Simulation summary

With BLYP+U, we obtain for AlVO4 (space group No. 216) (under biaxial strain of -1% in the (001) plane) a strain energy Es of 1.002 meV/atom and a ⟨σ∥⟩ (tension positive) of -0.736 GPa.

With MS1, we obtain for alpha-V2O5 (under biaxial strain of +1.5% in the (100) plane) a strain energy Es of 2.503 meV/atom and a ⟨σ∥⟩ (tension positive) of 1.553 GPa.

Calculations on c-Zr3N4 (space group No. 220) (under biaxial strain of -1% in the (001) plane) with Hartree-Fock yield a strain energy Es of 1.993 meV/atom and a ⟨σ∥⟩ (tension positive) of -3.131 GPa.

With PBEsol+D3(BJ), we obtain for Rb2CdF2I2 (space group I4/mmm) (-1.5% biaxial strain in the (001) plane, other dimensions held) a strain energy Es of 3.637 meV/atom and a ⟨σ∥⟩ (tension positive) of -1.343 GPa.